Simulation summary

We ran MACE-MPA-0 (machine-learned potential) on LaCu2SnSb in P4/nmm and found that its volume is 22 Å³ per atom.
We ran HSE06 on neutral V_N (site 1 of 2) in Al2NP in No. 156 (32-atom simulation cell, with respect to the elemental phases) (remark: doubtful: it includes the strain energy of another functional's geometry) and found that its formation energy is 4.6 eV.
We ran SG4 on Al4PAs2Sb in No. 121 and found that its volume is 23 Å³ per atom.
When the (100) surface of MgZnO2 in Pmmn (9.0 Å film) is calculated with PBEsol, the mean distance to the nearest neighbour is 2.033 Å, the distance between the film's outermost nuclei is 7.486 Å and the shortest distance between two atoms is 2.008 Å.